DFT results

Within DFT-PBEsol, monoclinic ordered Sn0.5Ge0.5Te in P2/m (P2/m order) is found to have an a of 7.530 Å, a b of 4.286 Å, a c-axis lattice parameter of 10.55 Å, a density ρ of 6.530 g/cm³, an average distance from each atom to its closest neighbor of 3.012 Å and a β (conventional cell) of 90.17 deg.